Calculated properties

According to r2SCAN, Mg at the Ir Σ11 (113) symmetric tilt GB with [1-10] tilt axis (fcc) (solute coverage of one atom per 0.86 nm²) (remark: this method missed its lab check) has a segregation energy at the most stable site, relative to a substitutional site in bulk Ir (negative = favorable segregation) of -0.21 eV.